First-principles data

KTiPCl in R3m, -4.5% uniaxial strain along [0001], other dimensions held by PBEsol => net moment 0.25 μB/atom
IrCo3 in Pm-3m, on the lattice of TiCo3 by PBEsol (remark: doubtful) => net moment 0.96 μB/atom
Fe1 Ni1 Si1 V1 in I-4m2, at 16 GPa by PBEsol => net moment 0.00 μB/atom
Fe3 Mn1 in P2/m, +3.38% shear strain between [001] and [010] by PBEsol => net moment 1.75 μB/atom
Cr1 Ge2 Te6 W1, free-standing 2D crystal by PW91 => net moment 0.27 μB/atom
F5 Fe1 K1 Pd1 in Imma by PBE+U => net moment 0.00 μB/atom
Co2 Ni2 Pd1 Pt3 in Pmm2 by PBE => net moment 0.86 μB/atom
NaNiV2O7 in P2/c by r2SCAN => net moment 0.09 μB/atom
Ag1 Co1 F11 Ti2 in C2/m by PBE+U => net moment 0.20 μB/atom
Ba3 Nb1 O9 V2 in P1 by PBE+U => net moment 0.20 μB/atom
Br2 Cu3 O4 Sr2 in I4/mmm, +1% uniaxial strain along [001], other dimensions held by PBEsol => net moment 0.07 μB/atom
CrVO4-type PVO4, -3.6% uniaxial strain along [100] by PW91 (remark: not the ground state) => net moment 0.33 μB/atom